First-principles data

We ran MS1 on In2H2I3Br (space group Fmm2) and found that its harmonic mean of the directional hole effective masses is 0.455 m_e.